Computed values

formula; case; method; CN_eff(Ce); mean interatomic distance from Ce to its bonded neighbors [Å]; CN_eff(Zr); mean interatomic distance from Zr to its bonded neighbors [Å]; CN_eff(O); mean interatomic distance from O to its bonded neighbors [Å]
polar orthorhombic (Pca21) ZrO2 with Ce on 12.5% of the cation sites; clamped to the polar phase's (111) plane at 0% biaxial strain, in its own lowest orientation, one quasi-random Zr28Ce4O64 cell; r2SCAN+rVV10; 6.8; 2.273; 6.7; 2.151; 3.4; 2.161